compound; space group; case; theory; remark; result
YScGa₂O₄Se₂; I4mm; -; PBEsol; doubtful; static dielectric constant 14.0
Rb₄H₄TeSSe₂; Cm; -; optPBE-vdW; -; directionally averaged hole effective mass (harmonic mean) 0.929 m0
PbGe; Cm; at 3 GPa; HSE06; -; calculated energy gap 0.00 eV
zinc-blende gallium antimonide; F4̄3m; at 1 GPa; PBEsol; -; cell volume per atom 28.0 Å³ per atom